Calculated properties

We ran rev-vdW-DF2 on the band of the antisymmetric C-H stretch of CH3 bonded to Ga (4 modes per cell) at the reacting site after the step Ga(CH3)3(g) → Ga(CH3)2* + CH3* (at two bonded surface atoms (bare Si and bare Si)) on H/Si(110) (H-capped everywhere but the reacting site) (1.3 nm² surface cell) (remark: the product may have lower forms) and found that its intensity-weighted mean harmonic frequency is 3019 cm^-1.
We ran r2SCAN on HSE06 geometries on the W_{Hf}–Mg_{Hf} center in ZrHfO₄ (space group Pc) (polar orthorhombic phase, Hf and Zr in alternate (001) planes, charge -2, spin 1, about C1 symmetry, nucleus: Zr with 7 O at 2.03 to 2.26 Å, 3.4 Å from the atom with the most spin) (remark: not checked against measurements) and found that its quadrupolar coupling constant of ⁹¹Zr is -19.9 MHz.
We ran PBEsol ΔSCF on r2SCAN+rVV10 geometries on a surface Ti atom (bonded to H and 5 N; 0.1 Å above the adsorbate-free surface's top heavy atom) beside reacted HI (split into I (on Ti) and H (on Ti)) on TiN(100) (clean surface) (surface coverage 0.86 nm⁻²) (remark: its lab check passed, but had no case like this; its calibration, in a metal, may not carry over; other products may be lower) and found that its E_B(Ti 2p3/2) (E_F = 0, calibrated to one experimental line) is 454.88 eV.
When V_O near the a-HfO₂/a-SiO₂ interface, model 2 (0.6 Å into the amorphous SiO2 from interface 1, total charge 0, reaction: the O vacancy + H2 → 2 H on its cations) is calculated with HSE06 (remark: one path at one site in one model; the bonds that change differ from those named; not checked against measurements), the energy change from the isolated neutral site and gaseous H₂ to the initial state is 0.40 eV, the transition-state energy relative to the isolated neutral site and gas-phase H₂ is 2.60 eV and the ΔE_FS vs. neutral site + H₂(g) is 0.03 eV.